PBEsol+DMFT predicts that Ti3VS3Se5 (P3m1, no. 156) (+3% axial strain along [1-100] at fixed cross-section) has a max. long-lived d moment (PM state) of 0.687 μ_B, a largest instantaneous d-shell moment m_inst of 1.890 μ_B and a mass enhancement m*/m of 1.644.